Simulation summary

## GaAl$_{2}$AsSb$_{2}$ (Pm)
PW91 results
effective mass of electrons: 0.04 m_0

## Cs2SnPbCl6 (P4/mmm), +2% biaxial strain in the (001) plane, other dimensions held
PBE results
effective mass of electrons: 0.25 m_0